Simulation summary

The band of the rock of SiH3 bonded to N (mixed with the bend of NH bonded to two Si; one mode per cell) at the reacting site after the step N-H* + SiH3(NiPr2) → N-SiH3* + HNiPr2 on β-Si3N4(0001) with surface densities of 6.0 nm⁻² for NH2 and 6.0 nm⁻² for NH (1.5 nm² cell) was studied in PBEsol (remark: not checked against measurements; the product may have lower forms), where its IR band intensity per simulation cell (electric field along the surface normal) equals 0.0 km/mol. the first transition state in the aqueous cleavage of the Si-O bond of Si(CF3)(OH)2-OSiH3 (a cluster model of a low-k film or a silane's monolayer) by HF (3 further explicit waters, etchant at 1 mol/L, associative path; at this point: Si-F forms and 2 H transfers) was studied in ωB97M-V/SMD//B3LYP-D4, where its Si-O WBO (bond to leaving group) equals 0.73, its q_IAO(central Si) equals 1.77 e, its IAO charge q(O) of the leaving atom equals -1.01 e and its WBI(Si–F, forming) equals 0.15. An In atom (with a share of the trapped electrons; neighbours O at 2.09, 2.13 and 2.16 Å; nearest metal In at 2.85 Å; 2.69 Å from the defect) at interstitial H (charge -1; as a hydroxyl; nearest metals Ga at 2.4 Å, In at 2.7 Å, In at 2.7 Å, In at 2.9 Å and In at 3.1 Å) in amorphous multicomponent oxide with In, Ga and Zn cations in a mole ratio of 4:1:1 was studied in LAK on r²SCAN geometries (remark: such values missed their lab check, which had only other elements; a learned potential made the glass; metals trap two of the electrons, and in HSE06 such forms are almost never as stable as charge +1; includes a lasting rearrangement of the glass), where its C_Q (e²qQ/h) of ¹¹⁵In equals -325 MHz and its η (EFG) equals 0.55. the aqueous cleavage of the Ge-N bond of Ge(OH)3-NHGeH3 (a cluster model of germanium oxynitride) by H2O2 (keeping its O-O bond) (3 further explicit waters, etchant at 1 mol/L, associative path) was studied in PBE0-D3(BJ)/SMD//B3LYP-D4 (remark: this method missed its lab check), where its activation free energy at 25 °C (largest rise from the reactants or any earlier minimum) equals 50.5 kJ mol⁻¹ and its log10 k (Eyring, per bond, k in s⁻¹, 25 °C, 1 M etchant) equals 3.9. The etch step ClF3(g) → ClF (on 1 N) + 2 F (each on 1 Ga) (ClF3 breaking its Cl-F bond) on bare GaN(10-10) (0.99 nm² cell) was studied in HSE06-D3(BJ)//r²SCAN+rVV10 (remark: the path was followed in a higher electronic state), where its calculated thin-slab band gap including surface states with the products adsorbed equals 1.56 eV. Gold in an interstitial position in argutite (germania) (with the pure elements as reservoirs) was studied in r²SCAN with HSE06 band edges (remark: a lower state may be missing; not checked against measurements), where its E_form (E_F at midgap) equals 8.03 eV and its energetically most favorable charge state, Fermi level halfway between VBM and CBM equals 2 e. Within PBEsol on HSE06 geometries, a substitutional rhenium impurity at the gallium site in monoclinic gallium(III) oxide (charge +3, spin 1/2, on the Ga site with 6 O at a mean 2.00 Å, about Cs symmetry, nucleus: O with 3 Ga at 1.94 to 2.15 Å and 1 Re at 2.02 Å, 2.02 Å from the atom with the most spin, mean of 2 alike) is found to have a ¹⁷O isotropic hyperfine coupling constant of -0.59 MHz, an anisotropic ¹⁷O hyperfine coupling constant b (A∥ = a + 2b) of -5.85 MHz, a ¹⁷O quadrupole coupling constant of -2.25 MHz and a spin-up minus spin-down electron count in the atom's Voronoi cell of 0.045 electrons. An O atom (bonded to 2 In, 1 Ga and 1 Zn; to 1 In, 1 Ga and 1 Zn without the defect; 2.92 Å from the defect) at an O vacancy holding two H (charge 0; as two H on metals; the missing O was bonded to 1 In, 1 Ga and 1 Zn; nearest metals Ga at 1.8 Å, Zn at 1.9 Å, In at 2.2 Å, Ga at 3.2 Å and Ga at 3.5 Å) in amorphous multicomponent oxide with In, Ga and Zn cations in a mole ratio of 3:2:1 was studied in r2SCAN (remark: not checked against measurements; a learned potential made the glass; with the core hole its sign may differ), where its ΔE_B(O 1s, initial state) with respect to the pristine-film O average equals 0.55 eV and its initial-state oxygen 1s core-electron binding energy minus that of the same atom without the defect equals 0.15 eV. Within optB88-vdW//rev-vdW-DF2, CHC(CH)N* dissociation to CHCCH* + N* on the CoSi2(110) surface exposing both Co and Si (remark: the same calculation in rev-vdW-DF2 missed its lab check; the surface itself rearranges) is found to have an energy barrier for the surface reaction from the adsorbed initial state of 1.68 eV. Within r2SCAN, a complex of a substitutional oxygen impurity at the nitrogen site and a substitutional carbon impurity at the nitrogen site in boron nitride (F-43m) (charge 0, Cs symmetry, atom: the defect's C, with 4 B as neighbours) is found to have a largest eigenvalue of the on-site force-constant matrix (all other atoms held fixed) of 49.1 eV/Å², an intermediate principal value of the onsite force-constant tensor Φ_ii (all other atoms clamped) of 45.8 eV/Å² and a lowest eigenvalue of the single-atom Hessian (all other atoms frozen) of 42.2 eV/Å². Within r²SCAN+rVV10, the etch step CH2F2(g) → CH2F (on 1 Cu) + F (on 1 Cu), with the surface's Cu-Cu and Cu-Cu formed (CH2F2 breaking its C-F bond) on pristine Cu2O(111) (1.24 nm² cell) (remark: not checked against measurements; a higher saddle may lie on the way; the saddle covers only a later part of the step; the saddle covers only part of the step; the surface is metastable, as it has a lower form) is found to have a backward barrier of 0.98 eV. the elementary step Rh(1,5-cyclooctadiene)(cyclopentadienyl)* → Rh(cyclo[CH2CH2CHCHCH2CHCHCH])(cyclopentadienyl)* + H* over Rh(100) (cod: 1,5-cyclooctadiene) was studied in rev-vdW-DF2, where its d(C–H) at the transition state for the bond being cleaved equals 1.51 Å, its ν‡ (magnitude of the imaginary frequency, fixed slab) equals 771 1/cm, its total net Bader charge of the adsorbed species in the TS geometry equals 0.16 e and its zero-point energy correction to the forward activation energy equals -0.13 eV. An In atom (neighbours O at 2.11, 2.16, 2.17 and 2.21 Å; H at 1.77 Å; nearest metal Zn at 2.98 Å; 1.77 Å from the defect) at an O vacancy holding two H (charge 0; as two H on metals; the missing O was bonded to 1 In and 2 Zn; nearest metals Zn at 1.9 Å, In at 2.1 Å, Zn at 2.1 Å, Zn at 2.8 Å and Zn at 3.0 Å) in amorphous multicomponent oxide with In, Ga and Zn cations in a mole ratio of 5:1:6 was studied in r2SCAN (remark: such values missed their lab check, which had only other elements; a learned potential made the glass; includes a lasting rearrangement of the glass), where its C_Q (e²qQ/h) of ¹¹⁵In equals 339 MHz and its η (EFG) equals 0.56. The reaction Cl* + H* → HCl(g) (recombinative desorption) at two top atoms that face each other across a trough (In-Cl and Sb-H) on otherwise clean (110)-oriented InSb surface (1.80 nm² cell) was studied in ωB97M-V//r²SCAN+rVV10 (remark: r2SCAN+rVV10 missed its lab check on barriers), where its reaction barrier equals 0.71 eV, its E_b,rev referenced to the adsorbed products equals 0.32 eV and its energetic span of the reaction path, desorption included (largest rise from any state to a later one) equals 0.80 eV. The W-N pair (W on Mo's site and interstitial N) in Mo (Im-3m) (108-site supercell, 2.17 Å apart, sharing 4 host neighbours, N beside 5 Mo) was studied in RPBE on rescaled r²SCAN geometries (remark: not checked against measurements), where its pair binding energy (positive when binding is favorable) equals -0.096 eV. a Si dangling bond (backed by two C and one O) near the interface of SiO2 on 3C-SiC(001) (0.8 Å into the 3C-SiC from interface 1, total charge +1, reaction: Si-H + H in a bond of the channel → bare Si + H2) was studied in HSE06 (remark: one path at one site in one model; the bonds that change differ from those named; an end point may not be fully relaxed; more than one step, with one saddle converged; this method missed its lab check), where its energy of the transition state relative to the neutral dangling bond alone, H2 in the gas and a hole at the valence edge of 3C-SiC equals -0.36 eV. Within ωB97M-V//ωB97X-D3(BJ), the gas-phase dissociative ionization e⁻ + PtCpMe3 → PtMe3⁺ + Cp + 2 e⁻ (remark: not checked against measurements) is found to have a thermochemical threshold E_th(0 K) of 9.83 eV. Within HSE06 on r²SCAN+rVV10 geometries, layered hexagonal (held flat) AlN with Mg on 8.33% of the cation sites and Zr on 8.33% of the cation sites (clamped to the wurtzite phase's (0001) plane at +3% biaxial strain, one quasi-random Al40Mg4Zr4N48 cell) (remark: not checked against measurements) is found to have a ΔE_v (E_v minus that of the wurtzite film, anion-referenced) of 0.79 eV and a conduction band minimum relative to that of the wurtzite film, aligned at the anions of 0.04 eV. Within optB88-vdW//rev-vdW-DF2, HCO* on O-precovered Ru(0001), 5.9 O nm⁻² (1.02 nm² cell) (remark: the same calculation in rev-vdW-DF2 missed its lab check on clean surfaces) is found to have an E_form (ref. CH4(g), H2O(g), H2(g)) of 1.16 eV. Within ωB97M-V/SMD//B3LYP-D4 with no outer waters, [Cr(HSO4)(H2O)5]²⁺ dissolved in water (octahedral, quartet, ligand bound by 1 sulfuryl O, protonated at sulfuryl O; ligand, in any protonation state: sulfate) is found to have a WBI(Cr–O), ligand sulfuryl group of 0.43, a minimum Cr–water Wiberg bond order of 0.34 and a max Wiberg BO for Cr–aqua bonds of 0.38. the dimer-reconstructed Si(100)-(2×1) surface, each dimer atom capped by one H, after uptake of 5.1 HF nm⁻² (1.18 nm² cell) was studied in r²SCAN+rVV10 (remark: a rebuilt layer, which a real surface needn't reach), where its avg. Bader partial charge prior to modification, surface Si binding 1 added H equals 0.45 e and its mean net atomic charge (Bader) after modification, surface Si with 1 added H neighbours equals 1.29 e. Within PW6B95-D3(BJ)//ωB97X-D3(BJ), the gas-phase protolysis Hf(OH)I3 + H2O → Hf(OH)2I2 + HI (remark: the same calculation in ωB97M-V missed its lab check on transition metals' reaction enthalpies) is found to have a ΔH_rxn at 298 K of 7.0 kJ mol⁻¹. Within ωB97M-V//ωB97X-D3(BJ), the gas-phase dissociative electron attachment e⁻ + Ti(OMe)4(SMe2) → Ti(OMe)3(SMe2)⁻ (as loosely held pieces) + OCH3 (remark: not checked against measurements) is found to have a thermochemical threshold E_th(0 K) of 3.70 eV. Within r2SCAN, a complex of a substitutional zirconium impurity at the lanthanum site and a substitutional strontium impurity at the lanthanum site in A-type lanthana (charge 0, atom: O with 1 Zr at 2.07 Å, 2 La at 2.38 Å and 1 Sr at 2.45 Å, 2.1 Å from the defect) is found to have a ground-state Bader charge of O of -1.36 e and a Δq_Bader(O) relative to the pristine bulk of 0.00 e. Si(SiH3)F2-H + H2O (aqueous Si–H cleavage, NH3-assisted, Si cluster model) (3 further explicit waters, etchant at 1 mol/L, associative path) was studied in PBE0-D3(BJ)/SMD//B3LYP-D4 (remark: this method missed its lab check), where its activation free energy at 25 °C (largest rise from the reactants or any earlier minimum) equals 50.3 kJ mol⁻¹ and its log10 k (Eyring, per bond, k in s⁻¹, 25 °C, 1 M etchant) equals 4.0. An O atom (bonded to 3 Ga; 2.95 Å from the defect) at interstitial H (charge -1; as H on metal; nearest metals Ga at 1.5 Å, Zn at 2.2 Å, Ga at 2.7 Å, Ga at 3.0 Å and Ga at 3.3 Å) in a-Ga-Zn-O (cation ratio Ga:Zn = 5:1) was studied in HSE06 on r²SCAN geometries (remark: such values missed their lab check; a learned potential made the glass; usually not the lowest form at this charge; includes a lasting rearrangement of the glass), where its ¹⁷O NMR quadrupolar coupling parameter C_Q equals 4.87 MHz. Within RPBE on rescaled r²SCAN geometries, an unsupported 2.25-nm-thick nanosheet with (010) faces, made of titanium disilicide (Cmcm) (16 atomic layers, both faces Si-terminated and cut 1.99 Å above the next Ti layer) (remark: not checked against measurements) is found to have an energy per atom relative to the bulk crystal at 0 K (excess atoms referenced to diamond-structure Si) of 0.125 eV/atom and an E_excess/A_nominal at 0 K (surplus atoms vs. diamond Si) of 1.56 J m-2. A C atom (bonded to 3 H and C; one of 6 alike) of intact adsorbed SiH2(NHtBu)2 on clean m-HfO2(-111) (coverage 0.76 per nm²) was studied in PBEsol ΔSCF on r²SCAN+rVV10 geometries (remark: not checked against measurements; at best metastable, as a reacted form is lower), where its core-level C 1s binding-energy shift (relative to C bonded to 3 H and C in gaseous SiH2(NHtBu)2) equals -0.24 eV. the reaction SiH2I2* → SiHI2* + H* on Co/Si-terminated CoSi(100) precovered with 13.7 Si per nm² (1.17 nm² cell) was studied in rev-vdW-DF2, where its d(Si–H) at the transition state for the bond being cleaved equals 1.58 Å, its ν‡ (magnitude of the imaginary frequency, fixed slab) equals 192 1/cm, its total net Bader charge of the adsorbed species in the TS geometry equals -0.23 e and its zero-point energy correction to the forward activation energy equals -0.06 eV. Within HSE06-D3(BJ)//r²SCAN+rVV10, the reaction Fe(OCH3)3* + 3 H* (on O) → Fe vacancy holding 3 H + Fe(OCH3)3(g) at a top Fe atom (originally bonded to 5 O) on bare (01-12) face of alpha-phase Fe2O3 (1.35 nm² cell) (remark: not checked against measurements) is found to have an etch product desorption energy of 3.73 eV. Within r²SCAN ΔSCF on r²SCAN+rVV10 geometries, a C atom (in a molecule with no bond to the surface; bonded to H, 2 C and Co; one of 5 alike) of intact adsorbed CoCp(CO)2 on hydroxylated α-Al2O3(0001), with 15.3 bridging OH per nm² (coverage 0.73 per nm²) (remark: not checked against measurements) is found to have a core-level C 1s binding-energy shift (relative to C bonded to H, 2 C and Co in gaseous CoCp(CO)2) of -0.90 eV, an initial-state part of the C 1s shift (relative to C bonded to H, 2 C and Co in gaseous CoCp(CO)2) of -0.14 eV and a final-state (screening) part of the C 1s shift (relative to C bonded to H, 2 C and Co in gaseous CoCp(CO)2) of -0.76 eV. Within RPBE//r²SCAN+rVV10, the ligand transfer F* + SiCl4 → Cl* + SiFCl3, which hands Cl to a top Sc atom (originally bonded to 6 F) on six-coordinated surface site of ScF3(100) (1.62 nm² cell) (remark: not checked against measurements) is found to have a pre-reaction adsorption energy, negative for a bound state of 0.25 eV, a reaction energy ΔE = E(separated products) − E(separated reactants) of -0.14 eV, an energy change from the separated reactants to the products as adsorbed, desorption not included of 0.00 eV and an E_des of the gaseous product of -0.14 eV.